Simulation summary

With r2SCAN meta-GGA, we obtain for BaPd<sub>3</sub>Sb [Imma, no. 74] a closest Pd–Sb contact distance of 2.62 Å and a closest Ba–Pd contact distance of 3.26 Å.
Calculations on Au<sub>2</sub>In<sub>2</sub>Ni<sub>3</sub> [R-3m, no. 166] with r2SCAN meta-GGA yield an ε<sub>2</sub>^inter(3 eV) of 12 and an ε<sub>2</sub>^inter(5 eV) of 7.4.
With r2SCAN meta-GGA, we obtain for Mo<sub>2</sub>Nb<sub>3</sub>Ta<sub>2</sub> [C2/m, no. 12] a 450 nm reflectance of 56 %, a 550 nm reflectance of 56 %, a 633 nm reflectance of 58 % and a 650 nm reflectance of 59 %.
Calculations on CoO<sub>6</sub>PdPt<sub>2</sub> [Cmmm, no. 65] with r²SCAN+U yield a theoretical electronic band gap of 0.95 eV.